First-principles data

Formula, Space group, Theory, Remark, Result
NaTa0.25Sb0.75O3/PbTiO3 interface on NdGaO3(001), -, a dielectric-dependent hybrid + SOC, -, valence band offset Ev(first layer) − Ev(second layer) -2.06 eV; theoretical bandgap of the first layer 4.58 eV; theoretical bandgap of the second layer 2.31 eV
P63/mmc Co(0001) on P63mc Ru7B3(0001), -, r2SCAN+rVV10, -, work per unit area to separate the interface into two free surfaces 4.81 J m⁻²; minimum interfacial distance 2.15 angstrom; work function difference (film minus the substrate) -0.0948 eV
"hexagonal HfB2(11-20) with a fcc Ag(100) overlayer, coincidence cell 3", -, r2SCAN+rVV10, -, work per unit area to separate the interface into two free surfaces 2.73 J m⁻²; minimum interfacial distance 2.38 angstrom; work function difference (film minus the substrate) -0.163 eV
"cubic CdS(111)A with a hexagonal BN(0001) overlayer, coincidence cell 2", -, r2SCAN+rVV10, -, work per unit area to separate the interface into two free surfaces 0.409 J m⁻²; minimum interfacial distance 2.74 angstrom; interface dipole barrier -0.681 eV
Sc on BeTe(001), -, DFT (r2SCAN), -, interface energy -1.73 J m⁻²
hexagonal Re(0001) with a hexagonal Ru(0001) overlayer, -, r2SCAN+rVV10, -, work per unit area to separate the interface into two free surfaces 6.54 J m⁻²; minimum interfacial distance 2.67 angstrom; work function difference (film minus the substrate) -0.0421 eV
1L-ZrS3/1L-Bi2Te3, -, HSE06 with r2SCAN's spin-orbit shift, -, theoretical bandgap of the top layer 2.01 eV
MgIn2F4, P42/mbc, r2SCAN+rVV10, -, mean atomic volume 17 Å3/atom
"I4/m Ti5Se4(100) on Fm-3m NaCl(100), fit 3", -, r2SCAN+rVV10, this method failed a lab check: work of separation, work per unit area to separate the interface into two free surfaces 0.162 J m⁻²
Fe2K2SiO6, #78, r2SCAN+U, -, theoretical lowest direct bandgap 3.44 eV
Be3Ir2Ca, #191, DFT-PBEsol, -, mean atomic volume 14 Å3/atom
cubic PbS(100) on top of cubic CsPbF3(100), -, r2SCAN+rVV10 with HSE06 band edges, -, valence band offset Ev(film) − Ev(substrate) 0.914 eV; conduction band offset Ec(film) − Ec(substrate) -1.40 eV
cubic SrF2(111) on top of apatite Ca5P3O12F(11-20), -, r2SCAN+rVV10 with HSE06 band edges, -, valence band offset Ev(film) − Ev(substrate) -1.89 eV; conduction band offset Ec(film) − Ec(substrate) -0.368 eV
GaIr4Pr, #187, DFT (r2SCAN), -, modulus of elasticity in shear 83 GPa; modulus of elasticity 221 GPa
trigonal SrZn2As2(0001) on top of rhombohedral Sb2Te2Se(0001), -, r2SCAN+rVV10 with HSE06 band edges, -, valence band offset Ev(film) − Ev(substrate) 0.538 eV; conduction band offset Ec(film) − Ec(substrate) 1.42 eV
AlAs/GaAsSb (81.25% Sb) interface on In0.375Al0.625As(001), -, HSE06 + SOC, -, conduction band offset Ec(second layer) − Ec(first layer) 0.195 eV; valence band offset Ev(first layer) − Ev(second layer) -1.26 eV; theoretical bandgap of the first layer 1.74 eV; theoretical bandgap of the second layer 0.673 eV